Simulation summary

Task: estimate the r2SCAN+rVV10//rev-vdW-DF2 result for the dissociation of adsorbed MoH into adsorbed Mo and H on Si-terminated Mo5Si3(110) (remark: this method puts whole depositions too far uphill).
Answer: reaction energy (each species adsorbed separately) 0.06 eV

Q: What does r2SCAN+rVV10 give for single-layer MoS2 encapsulated by one WS2 layer on each side in an AbA CaC AbA sequence (stacking notation starts at the bottom, capitals mark anions, common in-plane lattice imposed on the layers) (remark: not checked against measurements)?
A: The valence band maximum relative to the vacuum above (at Γ) is -5.516 eV, the share of the valence band maximum on layer 1 from the bottom is 26 %, the share of the valence band maximum on layer 2 from the bottom is 47 %, the share of the valence band maximum on layer 3 from the bottom is 26 %, the conduction band minimum relative to the vacuum above (at K) is -4.417 eV and the share of the conduction band minimum on layer 1 from the bottom is 0.00 %.

Q: What does rev-vdW-DF2 give for SiHBr3(ads) on HfSi(210) (Si-term., b < c < a) (remark: this method missed its lab check; some starts fell apart, so it may be short-lived)?
A: The adsorption energy (negative if bound) is -2.06 eV and the formation energy (against HBr(g), SiH4(g) and H2(g)) is -4.35 eV.

Q: What does r2SCAN on r2SCAN+rVV10 geometries give for a Si atom (in C3H7ClSi; bonded to C and Cl, and to 2 O of the surface) of the adsorbed product of the step O-H* + O-Si(nPr)Cl2* → (O)2Si(nPr)Cl* + HCl (earlier: Si(nPr)Cl3 binds at O-H and loses Cl as HCl) on a-SiO2 (4.1 OH/nm²) (adsorbed at an areal density of 0.69/nm²) (remark: one small patch, and a learned potential made the glass; the surface is metastable, as it has a lower form; the product may have lower forms)?
A: The Bader charge of Si (ground state) is 3.02 e, the Bader charge of Si (with the core hole, counting its charge) is 2.64 e and the adsorbate's gain of Bader electrons with the core hole (which overstates the charge transfer) is 0.38.

Q: What does CCSD(T)//PBE0-D3(BJ) give for the gas-phase reaction BMe2Cl → BMeCl + Me (remark: not checked against measurements)?
A: The bond dissociation enthalpy at 298 K is 434.0 kJ/mol.

Task: estimate the RPBE-D3//r2SCAN+rVV10 result for W(CO)6 on 1L h-BN, free-standing (molecular adsorption, coverage 0.74 nm⁻²) (remark: not checked against measurements).
Answer: adsorption energy (negative if bound) -0.36 eV

Task: estimate the r2SCAN result for InGaZnO4 (R3m) with Zr on 6.25% of the In sites (7.7×10²⁰ cm⁻³) (crystal with Ga and Zn in separate layers, periodic array of neutral dopants, at the undoped r2SCAN lattice) (remark: not checked against measurements).
Answer: mean linear lattice strain if the cell were freed 0.108 %, lattice strain along c if the cell were freed -0.017 %, lattice strain perpendicular to c if the cell were freed 0.171 %, linear lattice strain per dopant density 1.41 Å³ and calculated change in the band gap from the dopants' lattice strain alone -0.009 eV

Task: estimate the LDA result for AlN (wurtzite), Ca content 16.7% and Si content 16.7% of cation sites ((0001) thin film under -1% biaxial strain, one quasirandom Al32Ca8Si8N48 supercell) (remark: the same calculation in r2SCAN+rVV10 missed its lab check).
Answer: optical permittivity perpendicular to c 4.81 and optical permittivity along c 4.96

Task: estimate the PBE0-D3(BJ)/SMD//B3LYP-D4 result for the aqueous cleavage of the Si-O bond of Si(CH2NH2)(OH)2-OSiH3 (a cluster model of a low-k film or a silane's monolayer) by F⁻ (1 M etchant, 3 more waters treated explicitly, associative channel) (remark: this method missed its lab check).
Answer: Gibbs energy of the reactant complex relative to the separated reactants (25 °C) -12.2 kJ/mol, Gibbs energy of the first transition state relative to the separated reactants (Si-F forms, 25 °C) 18.5 kJ/mol, Gibbs energy of the intermediate relative to the separated reactants (adduct, 25 °C) 11.0 kJ/mol, Gibbs energy of the second transition state relative to the separated reactants (Si-O breaks, 25 °C) 38.3 kJ/mol and Gibbs energy of the product complex relative to the separated reactants (25 °C) -0.7 kJ/mol

Q: What does HSE06 (relaxed in HSE06) give for O interstitial in amorphous In-Ga-Zn-O (In:Ga:Zn = 2:3:1) (site relaxing to a peroxide at q = 0, d(O–In) = 2.11, 2.17 Å on the first O and 2.12, 2.12 Å on the second, EF = E_CBM, μ_O = ½E(O2)) (remark: a learned potential made the glass; not checked against measurements, and a related check on crystals missed; one site in one model; a lower form of another sort isn't counted)?
A: The formation energy (charge -1) is 0.27 eV.

Q: What does RPBE ΔSCF on r2SCAN+rVV10 geometries give for a surface Co atom (bonded to 7 Si, and to Ge of the adsorbate; 0.4 Å below the adsorbate-free surface's top heavy atom) beside reacted GeCl4 (split into Cl3Ge (on Co and Si) and Cl (on Co and Si)) on CoSi2(111) (bare, Si-Co-Si termination) (adsorbed at an areal density of 0.91/nm²) (remark: its lab check passed, but had no case like this; other products may be lower)?
A: The core-level Co 2p3/2 binding-energy shift (relative to the substrate's own line) is 0.13 eV.

Q: What does r2SCAN+rVV10 give for anatase TiO2 with 2 Ti replaced by Zr in a supercell of 8 formula units (P-1, one SQS, σij = 0) (remark: not checked against measurements)?
A: The effective coordination number of Zr is 5.9, the largest displacement of Zr from its ideal site is 0.07 Å and the largest displacement of O from its ideal site is 0.16 Å.